DFT results

- tetragonal Na6PbO5 (I4mm): r²SCAN shifted to the HSE06 gap refractive index in the long-wavelength limit 1.80, high-frequency dielectric constant 3.24, real refractive index (589 nm) 1.88, long-wavelength Δn 0.035, optical birefringence at 589 nm 0.037, optical absorption edge at 1 μm⁻¹ (direct transitions only) 3.13 eV
- orthorhombic NbSbO4 (Pna2_1): r²SCAN shifted to the HSE06 gap refractive index in the long-wavelength limit 2.31, high-frequency dielectric constant 5.33, real refractive index (589 nm) 2.41, long-wavelength Δn 0.039, optical birefringence at 589 nm 0.045, Abbe coefficient 17; vs measured: refractive index 2.42 (stibiocolumbite, at 589 nm, least principal value)
- orthorhombic La2GaSbO7 (Imma): r²SCAN shifted to the HSE06 gap refractive index in the long-wavelength limit 2.00, high-frequency dielectric constant 3.98, real refractive index (589 nm) 2.03, long-wavelength Δn 0.027, optical birefringence at 589 nm 0.029, Abbe coefficient 37
- Cs3(HPO4)(H2PO4) (Cm): r²SCAN shifted to the HSE06 gap refractive index in the long-wavelength limit 1.57, high-frequency dielectric constant 2.46, real refractive index (589 nm) 1.58, long-wavelength Δn 0.035, optical birefringence at 589 nm 0.035, Abbe coefficient 75
- hexagonal BaCaReN3 (P6_3/mmc): r²SCAN shifted to the HSE06 gap refractive index in the long-wavelength limit 2.26, high-frequency dielectric constant 5.11, real refractive index (589 nm) 2.35, long-wavelength Δn 0.095, optical birefringence at 589 nm 0.089, Abbe coefficient 19
- orthorhombic Fe2OF3 (Amm2): r²SCAN+U shifted to the HSE06 gap refractive index in the long-wavelength limit 1.81, high-frequency dielectric constant 3.26, real refractive index (589 nm) 1.88, long-wavelength Δn 0.208, optical birefringence at 589 nm 0.273, optical absorption edge at 1 μm⁻¹ (direct transitions only) 3.22 eV
- KTiSn2Cl8 (P2/m): r²SCAN+U+rVV10 shifted to the HSE06 gap refractive index in the long-wavelength limit 1.97, high-frequency dielectric constant 3.87, real refractive index (589 nm) 2.05, long-wavelength Δn 0.041, optical birefringence at 589 nm 0.065, optical absorption edge at 1 μm⁻¹ (direct transitions only) 2.77 eV
- CuAsTeSe (R3m): r²SCAN+rVV10 shifted to the HSE06 gap refractive index in the long-wavelength limit 4.22, high-frequency dielectric constant 17.8, real refractive index (589 nm) 3.34, long-wavelength Δn 0.761, optical birefringence at 589 nm 0.779, optical absorption edge at 1 μm⁻¹ (direct transitions only) 0.88 eV
- trigonal FrRb3Na2Bi2 (P3m1): r²SCAN+rVV10 shifted to the HSE06 gap refractive index in the long-wavelength limit 2.89, high-frequency dielectric constant 8.34, real refractive index (589 nm) 2.96, long-wavelength Δn 0.201, optical birefringence at 589 nm 0.188, optical absorption edge at 1 μm⁻¹ (direct transitions only) 0.58 eV
- monoclinic K2PbHgI4 (C2/m): r²SCAN+rVV10 shifted to the HSE06 gap refractive index in the long-wavelength limit 2.15, high-frequency dielectric constant 4.64, real refractive index (589 nm) 2.28, long-wavelength Δn 0.045, optical birefringence at 589 nm 0.056, Abbe coefficient 12
- orthorhombic Ra(HF2)2 (Fddd): r²SCAN shifted to the HSE06 gap refractive index in the long-wavelength limit 1.40, high-frequency dielectric constant 1.96, real refractive index (589 nm) 1.41, long-wavelength Δn 0.032, optical birefringence at 589 nm 0.032, Abbe coefficient 110
- monoclinic ZnGa2VO6 (C2/c): r²SCAN+U shifted to the HSE06 gap refractive index in the long-wavelength limit 1.96, high-frequency dielectric constant 3.84, real refractive index (589 nm) 2.01, long-wavelength Δn 0.189, optical birefringence at 589 nm 0.221, Abbe coefficient 23
- FrMoF4 (P4/mbm): r²SCAN+U shifted to the HSE06 gap refractive index in the long-wavelength limit 1.63, high-frequency dielectric constant 2.66, real refractive index (589 nm) 1.65, long-wavelength Δn 0.012, optical birefringence at 589 nm 0.011, Abbe coefficient 51
- trigonal Eu2H3Br (P-3m1): r²SCAN shifted to the HSE06 gap refractive index in the long-wavelength limit 2.37, high-frequency dielectric constant 5.60, real refractive index (589 nm) 2.69, long-wavelength Δn 0.177, optical birefringence at 589 nm 0.171, optical absorption edge at 1 μm⁻¹ (direct transitions only) 1.70 eV
- monoclinic CsRb2TlCl4 (P2/m): r²SCAN+rVV10 shifted to the HSE06 gap refractive index in the long-wavelength limit 1.68, high-frequency dielectric constant 2.82, real refractive index (589 nm) 1.71, long-wavelength Δn 0.006, optical birefringence at 589 nm 0.007, Abbe coefficient 32
- monoclinic K3Ag(SCN)4 (P2_1/c): r²SCAN shifted to the HSE06 gap refractive index in the long-wavelength limit 1.79, high-frequency dielectric constant 3.20, real refractive index (589 nm) 1.83, long-wavelength Δn 0.226, optical birefringence at 589 nm 0.252, Abbe coefficient 25